Computed values

At the HSE level, Lu₂Sr₂BaO₆ in I4/mmm shows an average volume per atom of 17.2 Å³/atom.